Calculated properties

transition-state theory on HSE06-D3(BJ)//r²SCAN+rVV10 predicts that the reaction Ru(tmm)(CO)3 → Ru(tmm)(CO)2* + CO (Ru(tmm)(CO)3 = tricarbonyl(trimethylenemethane)ruthenium) at a full inhibitor layer of (dimethylamino)trimethylsilane (bound by SiMe3(NMe2) + H* → SiC3H9* + C2H7N; 3.1 per nm²), less one molecule per cell, on hydroxylated monoclinic HfO2(-111), with 2.3 terminal OH and 2.3 bridging OH per nm² (1.31 nm² cell, gas at 10 Pa) (remark: not checked against measurements; the reference layer relaxed to a lower form; with estimated vibrations) has a log10 of the rate constant of the reaction from the adsorbed state in s⁻¹ (250 °C) of -10.6.

r²SCAN+rVV10 predicts that the reaction Hf(NMe2)4 → C8H23HfN4* + H* (by C-H scission; Hf(NMe2)4 = tetrakis(dimethylamido)hafnium) at a full inhibitor layer of aniline (bound by aniline → C6H6N* + ½ H2; 3.3 per nm²) on Ru (10-10), bare (0.92 nm² periodic slab model) (remark: not checked against measurements; an unconfirmed saddle; r2SCAN+rVV10's magnetism here may be an artefact; the inhibitors move aside, over an unknown barrier) has a transition-state energy (relative to the separated reactants) of 0.83 eV and a shift of the transition-state energy by the inhibitor (inhibited less uninhibited surface, each at its best site) of 5.17 eV.

transition-state theory on r²SCAN+rVV10 predicts that the reaction Ru(chd)(CO)3 → RuC8H7O2* + H* + CO* (in which further bonds part too; Ru(chd)(CO)3 = tricarbonyl(1,3-cyclohexadiene)ruthenium) on bare Cu(111) (0.88 nm² cell, gas at 10 Pa) (remark: this method missed its lab check on sticking probabilities; a lower, reacted state exists; assumes that the H is carried off; other bonds change too) has a log10 of the net rate per site in s⁻¹, ignoring competing reactions (150 °C) of 0.2, a log10 of the net rate per site in s⁻¹, ignoring competing reactions (250 °C) of -0.2, a log10 of the net rate per site in s⁻¹, ignoring competing reactions (350 °C) of -0.4 and a log10 of the net rate per site in s⁻¹, ignoring competing reactions (450 °C) of -0.5.

transition-state theory on r²SCAN+rVV10 predicts that bis(acetylacetonato)dicarbonylruthenium adsorbed on a full inhibitor layer of aniline (bound by aniline → C6H6N* + ½ H2; 4.5 per nm²) on clean TiN (100) facet (supercell area 1.78 nm², p_gas = 10 Pa) (remark: not checked against measurements; with estimated vibrations) has a log10 of the equilibrium fractional coverage by the intact molecule, ignoring reactions (250 °C) of -9.6.

optB88-vdW//r²SCAN+rVV10 predicts that the reaction Mo(PhEt)2 → Mo(PhEt)* + PhEt (Mo(PhEt)2 = bis(ethylbenzene)molybdenum) on amorphous SiO2 with 4.1 F per nm² (1.45 nm² cell) (remark: r2SCAN+rVV10 missed its lab check on barriers; a lower path may exist; one patch of a glass that a learned potential made; the products lie above the transition state; the slab has a lower form) has an activation barrier (from the adsorbed state) of 2.06 eV.

transition-state theory on r²SCAN+rVV10 (no better than guessing on published processes) predicts that the initial uptake of tricarbonyl(cycloheptatriene)molybdenum with no inhibitor on clean Mo(110) vs. amorphous HfO2 with 6.7 OH/nm² (10 Pa precursor partial pressure) (remark: this method missed its lab check on sticking probabilities; first steps on ideal surfaces, not a film's selectivity; one patch of a glass that a learned potential made; this approach missed its lab check on selectivity; uptake on HfO2 may be too low; uptake on Mo(110) may be too high) has a log10 of the uptake rate on Mo(110) over that on HfO2 (250 °C) of 11.1 and a log10 of the uptake rate on Mo(110) over that on HfO2 (350 °C) of 10.3.

transition-state theory on optB88-vdW//r²SCAN+rVV10 predicts that the reaction Hf(NMe2)4 → C8H23HfN4* + H* (by C-H scission; Hf(NMe2)4 = tetrakis(dimethylamido)hafnium) at a full inhibitor layer of (dimethylamino)trimethylsilane (bound by SiMe3(NMe2) → SiC5H14N* + H*; 2.7 per nm²) on bare CoSi2(111), ending in a Si-Co-Si trilayer (1.10 nm² cell, gas at 10 Pa) (remark: not checked against measurements; from a constrained structure, not a true saddle; with estimated vibrations) has a log10 of the rate constant of the reaction from the adsorbed state in s⁻¹ (250 °C) of -31.8.

transition-state theory on r²SCAN+rVV10 gives the reaction O-[C4H12NSi]* + Hf(NMe2)4 → O-Hf(NMe2)3* + [C4H12NSi]NMe2 (Hf(NMe2)4 = tetrakis(dimethylamido)hafnium) at a full inhibitor layer of bis(dimethylamino)dimethylsilane (bound by SiMe2(NMe2)2 + H* → SiC4H12N* + C2H7N; 2.8 per nm²) on wurtzite-structure (B4) CoO(0001) with 5.7 bridging OH per nm², standing in for the native oxide of cobalt (supercell area 1.40 nm², p_gas = 10 Pa) (remark: not checked against measurements; from a constrained structure, not a true saddle; other bonds change too; the final products' energy is unknown; with estimated vibrations) a log10 of the net rate per site in s⁻¹, ignoring competing reactions (150 °C) of -53.0, a log10 of the net rate per site in s⁻¹, ignoring competing reactions (250 °C) of -43.9 and a log10 of the net rate per site in s⁻¹, ignoring competing reactions (350 °C) of -37.7.